compound	functional	shortest bond from adsorbate Al to surface Al [Å]	shortest bond from adsorbate N to surface Al [Å]	Al-N bond length within the adsorbate [Å]	C-N bond length within the adsorbate [Å]	Al-H bond length within the adsorbate [Å]
AlH(N(CH3)2) adsorption on Al-terminated Ni2Al3(10-11)	rev-vdW-DF2	2.68	1.98	2.00	1.48	1.60